C7H6P2 (P2_1, #4) by r2SCAN+rVV10 (remark: doubtful) -> hole mass (harmonic mean over directions) 3.937 m_e
ordered Sc0.6Ga0.4N (I-4m2, #119) by r2SCAN -> hole mass (harmonic mean over directions) 1.078 m_e, shear modulus (Hill average) 60.01 GPa, Young's modulus (Hill average) 160.3 GPa, elastic constant C11 283.5 GPa, elastic constant C12 67.75 GPa
MgY2Ni9 (R3m, #160) by PBEsol -> lowest optical phonon at the zone centre (negative if imaginary) 103.5 cm⁻¹
Ru4Si3Ge (R3), +1.2% uniaxial strain along [1-100] by PBEsol -> energy relative to the unstrained cell 1.568 meV/atom, uniaxial stress, positive in tension 3.220 GPa
Al2SSe2 (Cc, #9), +1% strain along [001], no Poisson relaxation by DD-RSH-CAM -> theoretical smallest direct gap 4.148 eV
La2YBiO4Te2 (Amm2) by PBEsol -> bulk modulus 76 GPa
SrLaVO4 (Fmm2, #42) by SevenNet-0 (machine-learned potential) -> volume 14.0 Å³/atom
MgFe3O4 (Pm-3m, #221), ↑↑↓ spin order by WC -> magnetic moment 0.50 μB/atom
Mo16AgAu (C2/m), +1.6% uniaxial strain along [100] by HSE06 -> density of states within about 0.4 eV of the Fermi level 0.662 states/eV per atom
CN (Pnnm, #58) by HSE12s -> theoretical smallest direct gap 6.418 eV, hole mass (harmonic mean over directions) 0.589 m_e
Y3GaSe4S2 (P1, #1), +2.4% isotropic strain within the (001) plane by r2SCAN -> longest distance from Ga to its first shell of neighbours 2.440 Å, strain normal to the (001) plane -2.040 %
Zr2V2CN3 (Cmmm) by MACE-MPA-0 (machine-learned potential) -> bulk modulus 255 GPa